DFT results

Q: What does r²SCAN+SOC give for a (10-10)-oriented Ti<sub>2</sub>InN MAX phase surface (slab thickness = 13.2 Å) (remark: doubtful: it includes the strain energy of another functional's geometry)?
A: The E<sub>surf</sub> is 2.28 J/m².

Task: estimate the r2SCAN result for a (10-10)-oriented PtAs surface (P6<sub>3</sub>/mmc) (slab thickness = 6.7 Å).
Answer: E<sub>surf</sub> 0.61 J/m²

Q: What does PET-MAD-S 1.6 (machine-learned potential) give for a (100)-oriented TlSe-type In<sub>0.5</sub>Ga<sub>0.5</sub>Se surface (slab thickness = 12.2 Å)?
A: The E<sub>surf</sub> is 0.15 J/m².

Task: estimate the r2SCAN result for the (100) surface of In3PAs2 (I-4m2) (4.3 Å film).
Answer: E<sub>surf</sub> 0.50 J/m²